First-principles data

[PBEsol] Sb at the coincidence interface of Mo(110) with TiN(001), one solute atom per 0.84 nm², matched at 12:10 surface cells, rotated by 26.2°, TiN strained by -1.9% and -4.1% (remark: not checked against measurements; an idealized interface, with no sites tried inside the TiN): segregation energy from a substitutional site in bulk Mo (negative if bound) (most stable site) = -0.84 eV